Simulation summary

TiN(100) (clean surface), reaction MoCp2H2 → MoH2(C5H5)* + C5H5* (MoCp2H2 = bis(cyclopentadienyl)dihydridomolybdenum) at a full inhibitor layer of acetic acid (bound by AcOH → C2H3O2* + ½ H2; 5.6 per nm²), 1.78 nm² periodic slab model by rev-vdW-DF2//r²SCAN+rVV10 (remark: not checked against measurements; from a constrained structure, not a true saddle) -> transition-state energy (relative to the separated reactants) 4.54 eV, activation barrier (from the adsorbed state) 4.96 eV, shift of the transition-state energy by the inhibitor (inhibited less uninhibited surface, each at its best site) 6.21 eV
PtAl2 [Fm-3m, no. 225], interstitial Cl atom (Cl_i), energetically most favorable site, gaseous Cl2 as the Cl reservoir by r²SCAN+rVV10 on rescaled r²SCAN geometries (remark: not checked against measurements; a lower, broken-up form of the interstitial isn't counted) -> solution energy (without zero-point energy) 2.18 eV, solution energy (with zero-point energy from r2SCAN) 2.20 eV
the aqueous cleavage of the Zn-O bond of Zn(OH)(H2O)2-OIn(OH)2(H2O) (a cluster model of an oxide of In, Ga, Zn or Sn, such as IGZO or ITO) by HCl, 3 further explicit waters, etchant at 1 mol/L, its parts already together, a path on which the metal first binds the new group by ωB97M-V/SMD//B3LYP-D4 (remark: this method missed its lab check; the metal has fewer neighbors than in many solids, so may react far more easily than its film; the metal may hold too few waters; ωB97M-V's barriers on metals are below measured ones; forms with a further bridge, which can be much lower, were left out) -> Gibbs energy barrier at 25 °C (largest rise from the reactants or any minimum reached first) 27.8 kJ/mol, log10 of the Eyring rate per bond in s⁻¹ (25 °C, 1 mol/L of preassociated etchant) 7.9
adsorbed layer of Cl atoms on Al-terminated Al3Ti(110), periodic surface cell of 1.4 square nanometres by rev-vdW-DF2 (remark: the surface itself rearranges; at best metastable in rev-vdW-DF2; may be far too high, as forms that rebuild the surface were set aside) -> work function (8.6 per nm²) 5.17 eV, mean Bader charge per adsorbate (8.6 per nm²) -0.83 e
4H-SiC, substitutional Hf impurity at the Si site (Hf_Si), most stable configuration of each charge state by DFT-r2SCAN (remark: not checked against measurements) -> relaxation volume (charge 0) 10.0 Å³, slope of the formation energy with tensile biaxial strain in the (001) plane (charge 0) -302 meV/%, slope of the formation energy with tensile strain under uniaxial stress along [100] (charge 0) -121 meV/%
bare W(110), reaction Hf(NMe2)4 → C8H23HfN4* + H* (by C-H scission; Hf(NMe2)4 = tetrakis(dimethylamido)hafnium) at a full inhibitor layer of (diethylamino)trimethylsilane (bound by SiMe3(NEt2) → SiC7H18N* + ½ H2; 2.0 per nm²), 1.48 nm² cell by rev-vdW-DF2//r²SCAN+rVV10 (remark: not checked against measurements; the inhibitors move aside, over an unknown barrier) -> reaction energy (from the separated reactants to the adsorbed products) 0.16 eV
NbAl3 [I4/mmm, no. 139], (110) surface plane, outer planes as cut: Al2/AlNb/Al2/AlNb at depths of 0.0/1.4/2.7/4.1 Å, axes: 3.8 × 3.8 × 8.6 Å by RPBE//rev-vdW-DF2 (remark: not checked against measurements) -> work function 3.8 eV
low-density a-InGaZnO4 (ρ = 4.75 g/cm³), O atom (bonded to 2 In and 1 Ga; 2.68 Å from the defect) at interstitial H (charge -1; as H on metal; nearest metals Zn at 1.7 Å, In at 1.8 Å, Zn at 2.9 Å, In at 3.2 Å and Ga at 3.3 Å) by DFT-r2SCAN (remark: not checked against measurements; a learned potential made the glass; usually not the lowest form at this charge; without the cell's charged background, about 0.2 eV higher per unit of positive charge; with the core hole its sign may differ) -> initial-state O 1s binding-energy shift (relative to its element's mean in the defect-free film) -0.22 eV, initial-state O 1s binding-energy shift (relative to the same atom without the defect) -0.41 eV
Ca7Tl3N2 [Cmmm, no. 65], after r2SCAN structural relaxation, unit cell with c < a < b by LAK + Boltzmann transport with a constant mean free path (remark: the same calculation in r2SCAN missed its lab check; may not be converged; so anisotropic that a polycrystal's value can lie far from the mean) -> apparent carrier density from the size of the mean Hall coefficient at 295 K 1.38 ×10²² cm⁻³, Hall mobility at 295 K per nm of mean free path 1.98 cm²/(V s)
CH3CHCH2 on the Hf/N-terminated (100) surface of HfN by optB88-vdW//rev-vdW-DF2 (remark: the same calculation in rev-vdW-DF2 missed its lab check on binding energies; the program warned about an electronic state) -> harmonic free energy of adsorption at 10 Pa (200 °C) 0.12 eV, harmonic free energy of adsorption at 10 Pa (300 °C) 0.38 eV, harmonic free energy of adsorption at 10 Pa (400 °C) 0.65 eV
single Ru adatom on one layer of pseudomorphic Al on Cu(111) by DFT-PBEsol (remark: the same calculation in r2SCAN+rVV10 missed its lab check on metal adatoms; the adatom is metastable, as it's lower once it enters or rearranges the surface; the adatom is partly embedded, or the surface buckles under it; the added element's arrangement is assumed) -> adsorption energy from the free atom (negative if bound) -7.015 eV
breakdown of CHCHCHCHCHCH already adsorbed on molybdenum (110) into CHCHCHCH* and C2H2* by harmonic transition-state theory on r²SCAN+rVV10//rev-vdW-DF2 (remark: the same calculation in rev-vdW-DF2 missed its lab check on barriers) -> log10 of the forward rate constant in s⁻¹ (200 °C) 7.8, log10 of the forward rate constant in s⁻¹ (300 °C) 8.7, log10 of the forward rate constant in s⁻¹ (400 °C) 9.4, log10 of the backward rate constant in s⁻¹ (300 °C, per site at unit coverages) -2.0
adsorbed H2 on β-phase Mo2N(001) with a mixed Mo–N termination by rev-vdW-DF2 -> shortest bond from adsorbate H to surface Mo 1.92 Å, H-H bond length within the adsorbate 0.86 Å
the gas-phase dissociative ionization e⁻ + ZnCl(O2CH) → ZnCl + O2CH⁺ (rearranged) + 2 e⁻ by ωB97M-V//ωB97X-D3(BJ) (remark: not checked against measurements) -> thermochemical threshold energy at 0 K 11.90 eV
wurtzite AlN [P63mc], P on N's site, charge +1, spin 1/2, about C3v symmetry, nucleus: Al with 3 N at 1.85 to 1.88 Å and 1 P at 2.22 Å, 2.22 Å from the atom with the most spin, mean of 3 alike by DD-PBE0 on HSE06 geometries -> quadrupole coupling eQVzz/h of ²⁷Al 6.33 MHz, net spin on the atom (in its Voronoi cell) 0.009 electrons
ZnO in the P63mc structure containing 8.8×10²⁰ hafnium impurities per cubic centimeter on 2.08% of the zinc lattice positions, periodic dopants in the neutral charge state, lattice vectors of the r2SCAN-relaxed undoped host by DFT-r2SCAN (remark: the same calculation in HSE06 missed its lab check) -> change from spin-orbit coupling in the optical effective mass (undoped host with as many electrons in rigid bands) 0.0 %
methyl-terminated amorphous SiO2 with residual OH (2.8 Si-CH3 and 1.4 OH per nm²), a model of SiOCH, hydridodimethylaluminium adsorbed, 1.45 nm² periodic slab model by rev-vdW-DF2//r²SCAN+rVV10 (remark: not checked against measurements; one patch of a glass that a learned potential made; the slab may have a lower form) -> molecular adsorption energy (negative if bound) -1.01 eV
C-alloyed polar Pca2₁ ZrO2 with C on 3.12% of cation sites, unstressed, a single quasi-random Zr31CO64 supercell, uniform P reversal in which polar and spacer layers trade places by DFT-PBEsol (remark: the same calculation in r2SCAN+rVV10 missed its lab check; real films switch at far lower fields) -> intrinsic coercive field from the path's steepest slope (forward) 10.0 MV/cm, intrinsic coercive field from the path's steepest slope (backward) 5.0 MV/cm
a-Ga-Zn-O (cation ratio Ga:Zn = 1:1), O atom (neighbours Ga at 1.87 Å (which has 4 O), Ga at 1.89 Å (4 O), Zn at 1.90 Å (4 O); 2.84 Å from the defect) at an O vacancy holding one H (charge +1; as H on metal; the missing O was bonded to 3 Ga; nearest metals Ga at 1.7 Å, Ga at 2.0 Å, Ga at 2.7 Å, Zn at 3.2 Å and Zn at 3.2 Å) by DFT-r2SCAN (remark: not checked against measurements; a learned potential made the glass; without the cell's charged background, about 0.2 eV higher per unit of positive charge; with the core hole its sign may differ) -> initial-state O 1s binding-energy shift (relative to its element's mean in the defect-free film) -0.04 eV, initial-state O 1s binding-energy shift (relative to the same atom without the defect) -0.31 eV
amorphous mixed oxide of indium, gallium and zinc in the atomic proportions 10:1:1, O atom (bonded to 4 In; 2.96 Å from the defect) at an O vacancy holding two H (charge 0; as two H on metals; the missing O was bonded to 4 In; nearest metals In at 2.1 Å, In at 2.2 Å, In at 2.3 Å, In at 2.3 Å and In at 3.4 Å) by HSE06 on r²SCAN geometries (remark: such values missed their lab check; a learned potential made the glass) -> quadrupole coupling C_Q of ¹⁷O 1.17 MHz
thermal ALD of Ir on Ir(211) using CpIr(C2H4)2 and H2, doses: 10 Pa for 2 s then 100 Pa for 10 s, with 5 s purges by a mean-field microkinetic model on r²SCAN+rVV10//rev-vdW-DF2 (worse than guessing on published processes) (remark: this model missed its lab check; every site acts as a step edge in the model; the precursor already loosens a ligand as it lands; the model has no sink for the precursor's carbon, so any that stays limits growth; the window has gaps) -> lowest temperature of the ALD window (scanned from 50 to 400 °C) 50 °C
ZrO2:Al,F (antipolar Pbca, Al = 12.5% of cations, F = 6.25% of anions), unstressed, disorder represented by a single Zr28Al4O60F4 quasirandom cell by DFT (LDA) (remark: not checked against measurements; the polar phase is strongly distorted; a more distorted form of the stress-free polar phase is lower) -> energy relative to the polar Pca21 phase 0.7 meV per formula unit
gas-phase conversion of TiF4 to Ti(SiHCl2)F3 via silylation by SiH2Cl2 with release of HF by transition-state theory with Eckart tunneling on ωB97M-V//ωB97X-D3(BJ) (remark: not checked against measurements) -> log10 of the reaction probability per collision (100 °C, high-pressure limit) -35.0, log10 of the reaction probability per collision (200 °C, high-pressure limit) -28.5, log10 of the reaction probability per collision (300 °C, high-pressure limit) -24.3, log10 of the reaction probability per collision (400 °C, high-pressure limit) -21.3
alpha-GaN, B–As defect pair (B_Ga–As_N), charge 0, atom: As with 1 B at 2.02 Å and 3 Ga at 2.28 Å, part of the defect by r²SCAN ΔSCF (remark: such values missed their lab check) -> core-level As 3d binding-energy shift (relative to As on Ga's site at charge +2) -5.06 eV, initial-state part of the As 3d shift (relative to As on Ga's site at charge +2) -5.13 eV, final-state (screening) part of the As 3d shift (relative to As on Ga's site at charge +2) 0.07 eV
zincite (ZnO), substitutional N impurity at the O site (N_O), q = -1 by DFT-r2SCAN (remark: such values missed their lab check) -> initial-state O 1s binding-energy shift from the perfect crystal (mean over 3 atoms 3.2 Å from the defect's centre) -0.52 eV, initial-state O 1s binding-energy shift from the perfect crystal (mean over 7 atoms 3.3 Å from the defect's centre) -0.50 eV
H2O adsorbed on bare θ-TaN(0001), ending in Ta, coverage 1.12 per nm², intact by RPBE (remark: the surface is metastable, as it has a lower form; at best metastable, as a reacted form is lower in r2SCAN+rVV10) -> shortest bond from adsorbate O to surface Ta 2.33 Å
one He atom on free-standing monolayer h-BN with a ten-atom hole (two fused rings) whose 8 rim atoms each carry one H, the relaxed defect's two sides differ, and one is called the upper, in its physisorption well on the upper side by HSE06-D3(BJ) on r²SCAN+rVV10 geometries -> theoretical gap between the filled and empty levels at Γ (in a periodic sheet of 94 atoms) 5.62 eV
a-Ga-Zn-O (Ga:Zn = 2:1) containing an O_i defect, at a site where it rests at charge 0 as a peroxide ion, with O bonded to Ga at 1.89 Å, Zn at 2.10 Å, and O bonded to Ga at 1.95 Å, Zn at 2.16 Å, Zn at 2.22 Å by HSE06 (relaxed in HSE06) (remark: a learned potential made the glass; not checked against measurements, and a related check on crystals missed; one site in one model; includes a lasting rearrangement of the glass) -> transition level below conduction band (0/-1) 1.25 eV, transition level below conduction band (-1/-2) 2.19 eV, transition level above valence band (0/-2) 1.62 eV, transition level above valence band (0/-1) 2.09 eV, transition level above valence band (-1/-2) 1.15 eV
beta-Ga2O3, N–N defect pair (N_O–N_O), charge -1, spin 1/2, on the O site with 3 Ga at a mean 1.87 Å and the O site with 3 Ga at a mean 1.87 Å, about C2h symmetry, nucleus: Ga with 1 N at 1.85 Å and 3 O at 1.85 to 1.88 Å, 1.85 Å from the atom with the most spin, mean of 4 alike by DFT-HSE06 (remark: this charge is never the stable one) -> quadrupole coupling eQVzz/h of ⁶⁹Ga -27.5 MHz, field-gradient asymmetry η 0.59, net spin on the atom (in its Voronoi cell) -0.001 electrons, net s spin on the atom (in its PAW sphere) -0.004 electrons, net p spin on the atom (in its PAW sphere) -0.004 electrons, net d spin on the atom (in its PAW sphere) 0.005 electrons
HMe-amd adsorbed on Al/Co-terminated CoAl(110), HMe-amd: N,N'-dimethylacetamidine by r²SCAN+rVV10//rev-vdW-DF2 (remark: the same calculation in rev-vdW-DF2 missed its lab check; the slab's lower magnetic state isn't used) -> adsorption energy (negative if bound) -2.18 eV, formation energy (against CH4(g), NH3(g) and H2(g)) 2.97 eV
fcc Ir(111) with a thin SiC capping layer generated by melt-quench, 45×10¹⁸ atoms/m² layer, arithmetic mean of 2 samples, lateral supercell area 102 Å² by PBEsol + SOC + Boltzmann transport (remark: the same calculation in r2SCAN missed its lab check; a learned potential made the layer) -> diffuseness 1 - p of electron scattering (share of drift momentum lost, 0 if specular) 0.754, added resistivity times thickness per surface of a thick film 4.70 μΩ cm nm
diamond cubic Si, Zn–C defect pair (Zn_Si–C_Si), charge -1, spin 1/2, about Cs symmetry, nucleus: Si with 4 Si at 2.35 to 2.36 Å, 3.88 Å from the atom with the most spin, mean of 2 alike by DD-PBE0 on HSE06 geometries (remark: the isotropic part lacks core polarization) -> isotropic ²⁹Si hyperfine coupling a -7.97 MHz, axial ²⁹Si hyperfine coupling b (A∥ = a + 2b) -2.65 MHz